First-principles data

Hg2Zn2Se2TeS (space group R3m)
functional: DFT (PBE)
cell length a: 4.279 Å
c: 41.87 Å
calculated density: 6.375 g/cm3
mean nearest-neighbour (NN) spacing: 2.535 Å
shortest interatomic distance d_min: 2.456 Å